First-principles data

MgCd$_2$Se$_3$ (Cmc2$_1$, orthorhombic), temperature: 300 by r2SCAN+rVV10 => lattice thermal conductivity in its best direction at 300 K by the Boltzmann equation in r2SCAN 4.16 W/(m K), mean lattice thermal conductivity with one isotope of each element at 300 K by the Boltzmann equation in r2SCAN 3.80 W/(m K), share of the heat-carrying phonons' scattering that is by four-phonon collisions at 300 K by the Boltzmann equation in r2SCAN 22.2 %, free path beyond which half of the heat is carried at 300 K by the Boltzmann equation in r2SCAN 126.7 nm, lattice thermal conductivity along a at 300 K by the Boltzmann equation in r2SCAN 3.57 W/(m K), lattice thermal conductivity along b at 300 K by the Boltzmann equation in r2SCAN 3.51 W/(m K)
Zn$_4$TeSe$_2$S (I$\bar{4}$2m, tetragonal) by r²SCAN => lattice thermal conductivity in its best direction at 300 K by the Boltzmann equation in r2SCAN 12.80 W/(m K)
MgHgGe$_2$P$_4$ (I$\bar{4}$, tetragonal) by r2SCAN+rVV10 => lattice thermal conductivity in its best direction at 300 K by the Boltzmann equation in r2SCAN 6.15 W/(m K)
BaSr$_2$O$_3$ (P$\bar{3}$m1, trigonal) by r²SCAN => lattice thermal conductivity in its best direction at 300 K by the Boltzmann equation in r2SCAN 4.23 W/(m K)
Zn2Ge3O8 (P4332) by r²SCAN => lattice thermal conductivity in its best direction at 300 K by the Boltzmann equation in r2SCAN 10.97 W/(m K)
Sc2SeS2 (Immm) by r²SCAN => lattice thermal conductivity in its best direction at 300 K by the Boltzmann equation in r2SCAN 12.58 W/(m K), rise in the lattice thermal conductivity in r2SCAN at 300 K with one isotope of each element 1.55 %
BiAl2S4 (P4/nnc) by r²SCAN => lattice thermal conductivity in its best direction at 300 K by the Boltzmann equation in r2SCAN 8.29 W/(m K)
Cd$_5$SeS$_4$ (R3m, rhombohedral) by r²SCAN => lattice thermal conductivity in its best direction at 300 K by the Boltzmann equation in r2SCAN 8.48 W/(m K)
In$_7$AlAs$_8$ (F$\bar{4}$3m, cubic) by r²SCAN => lattice thermal conductivity in its best direction at 300 K by the Boltzmann equation in r2SCAN 16.67 W/(m K), rise in the lattice thermal conductivity in r2SCAN at 300 K with one isotope of each element 0.2 %
AgMg$_2$GaTe$_4$ (I$\bar{4}$2m, tetragonal) by r²SCAN => lattice thermal conductivity in its best direction at 300 K by the Boltzmann equation in r2SCAN 2.75 W/(m K)
chalcopyrite BeSnAs2 (I-42d) by r²SCAN => lattice thermal conductivity in its best direction at 300 K by the Boltzmann equation in r2SCAN 26.68 W/(m K), rise in the lattice thermal conductivity in r2SCAN at 300 K with one isotope of each element 7.0 %
YAlGeO$_5$ (Pbam, orthorhombic) by r²SCAN => lattice thermal conductivity in its best direction at 300 K by the Boltzmann equation in r2SCAN 12.22 W/(m K), rise in the lattice thermal conductivity in r2SCAN at 300 K with one isotope of each element 1.18 %
Zn$_2$Si$_2$AsP$_3$ (C2, monoclinic) by r²SCAN => lattice thermal conductivity in its best direction at 300 K by the Boltzmann equation in r2SCAN 25.03 W/(m K)
RuGa2 (Fddd) by r²SCAN => lattice thermal conductivity in its best direction at 300 K by the Boltzmann equation in r2SCAN 10.39 W/(m K)
BaSc2F8 (C2/m) by r²SCAN => lattice thermal conductivity in its best direction at 300 K by the Boltzmann equation in r2SCAN 3.76 W/(m K)
Lu$_2$Mo$_4$O$_{15}$ (P2$_1$/c, monoclinic) by r²SCAN => lattice thermal conductivity in its best direction at 300 K by the Boltzmann equation in r2SCAN 1.37 W/(m K)
cadmium tin phosphide chalcopyrite by r2SCAN+rVV10 => lattice thermal conductivity in its best direction at 300 K by the Boltzmann equation in r2SCAN 16.92 W/(m K)
AgMg$_2$InTe$_4$ (I$\bar{4}$2m, tetragonal) by r2SCAN+rVV10 => lattice thermal conductivity in its best direction at 300 K by the Boltzmann equation in r2SCAN 2.53 W/(m K), rise in the lattice thermal conductivity in r2SCAN with dispersion forces at 300 K with one isotope of each element 1.2 %
Mg2InSbN4 (Pmn21) by r²SCAN => lattice thermal conductivity in its best direction at 300 K by the Boltzmann equation in r2SCAN 60.93 W/(m K)
BaGeS$_3$ (P2$_1$/c, monoclinic) by r²SCAN => lattice thermal conductivity in its best direction at 300 K by the Boltzmann equation in r2SCAN 1.14 W/(m K)
LaV$_3$O$_9$ (P2$_1$/m, monoclinic) by r²SCAN => lattice thermal conductivity in its best direction at 300 K by the Boltzmann equation in r2SCAN 2.81 W/(m K)
Mg$_2$GeSe$_4$ (Pnma, orthorhombic) by r²SCAN => lattice thermal conductivity in its best direction at 300 K by the Boltzmann equation in r2SCAN 3.74 W/(m K)
HgIn2O4 (Fd-3m) by r²SCAN => lattice thermal conductivity in its best direction at 300 K by the Boltzmann equation in r2SCAN 4.30 W/(m K)
LuInO$_3$ (Ibca, orthorhombic), temperature: 300 by r²SCAN => lattice thermal conductivity in its best direction at 300 K by the Boltzmann equation in r2SCAN 10.95 W/(m K), mean lattice thermal conductivity with one isotope of each element at 300 K by the Boltzmann equation in r2SCAN 10.36 W/(m K), share of the heat-carrying phonons' scattering that is by four-phonon collisions at 300 K by the Boltzmann equation in r2SCAN 3.0 %, free path beyond which half of the heat is carried at 300 K by the Boltzmann equation in r2SCAN 113.5 nm, lattice thermal conductivity along a at 300 K by the Boltzmann equation in r2SCAN 10.95 W/(m K), lattice thermal conductivity along b at 300 K by the Boltzmann equation in r2SCAN 10.39 W/(m K)
lutetium stannate (Fd$\bar{3}$m, cubic) by r²SCAN => lattice thermal conductivity in its best direction at 300 K by the Boltzmann equation in r2SCAN 2.38 W/(m K)
Cu$_4$CdZnSn$_2$S$_8$ (P$\bar{4}$2m, tetragonal) by r2SCAN+rVV10 => lattice thermal conductivity in its best direction at 300 K by the Boltzmann equation in r2SCAN 7.45 W/(m K)
ZnBe$_2$Se$_3$ (Imm2, orthorhombic), temperature: 300 by r²SCAN => lattice thermal conductivity in its best direction at 300 K by the Boltzmann equation in r2SCAN 28.78 W/(m K), mean lattice thermal conductivity with one isotope of each element at 300 K by the Boltzmann equation in r2SCAN 26.36 W/(m K), share of the heat-carrying phonons' scattering that is by four-phonon collisions at 300 K by the Boltzmann equation in r2SCAN 6.4 %, free path beyond which half of the heat is carried at 300 K by the Boltzmann equation in r2SCAN 172.7 nm, lattice thermal conductivity along a at 300 K by the Boltzmann equation in r2SCAN 28.78 W/(m K), lattice thermal conductivity along b at 300 K by the Boltzmann equation in r2SCAN 19.98 W/(m K)
zinc blende aluminum arsenide (F$\bar{4}$3m, cubic) by r²SCAN => lattice thermal conductivity in its best direction at 300 K by the Boltzmann equation in r2SCAN 102.26 W/(m K)
CdSb-type zinc monoarsenide by r²SCAN => lattice thermal conductivity in its best direction at 300 K by the Boltzmann equation in r2SCAN 3.54 W/(m K)
BeSiSbP (Cc, monoclinic) by r²SCAN => lattice thermal conductivity in its best direction at 300 K by the Boltzmann equation in r2SCAN 50.42 W/(m K)
W$_2$SeS$_3$ (P3m1, trigonal) by r2SCAN+rVV10 => lattice thermal conductivity in its best direction at 300 K by the Boltzmann equation in r2SCAN 130.09 W/(m K)
CsTlO2 (P63/mmc) by r²SCAN => lattice thermal conductivity in its best direction at 300 K by the Boltzmann equation in r2SCAN 3.49 W/(m K)